Simulation summary

C15 LaPt2 [Fd-3m]; DFT (PBE); mean density of states in a window of roughly ±0.4 eV centred on E_F: 0.496 states/eV per atom